FeNNa (P63mc, no. 186) (-1% (10-10) biaxial strain) was studied in PBEsol, where its atomic volume equals 12.3 Å³/atom.